Al2O3: the α-Al2O3(0001) surface with 2 Cl and 2 H added, structure 7719f1 by our DFT code (PBEsol) -> ΔE vs. initial structure -1.69 eV
orthorhombic WBa2O5 (Pnma) by r²SCAN -> magnetization M 0.00 μ_B/atom
La3Si2 (P4/mbm), (100) surface by PBE -> surface energy γ 0.90 J/m2
10^19.6 cm⁻³ Na-doped SnS from growth at 700 °C and anion share 0.8 by our DFT code (r²SCAN) -> log₁₀(p/cm⁻³) 20.34, acceptor level EA 0.00141 eV, solid solubility as log10(atoms/cm³) 20.76, dopant supersaturation -0.390 eV
LaZrSb (I4/mmm), (001) surface by PET-MAD (on structures that it relaxed, not DFT) -> dissociative adsorption barrier of gas-phase NH3 (MLIP, on MLIP-relaxed structures) 0.50 eV, activation energy for NH3* dissociation (ML potential energies and geometries) 1.14 eV
10^19.8 cm⁻³ Nb-doped MoS2 from growth at 1100 °C and anion share 0.76 by VASP (PBEsol with hybrid band edges) -> log₁₀(p/cm⁻³) 18.65, acceptor level EA 0.177 eV, dopant supersaturation -0.559 eV
orthorhombic ZnCuNb2Ti2 (Pmma) by r²SCAN -> mean atomic volume 15.9 A^3/atom
tetragonal Sc5CO4 (I4/m), (110) slab by r²SCAN -> surface energy γ 1.45 J/m2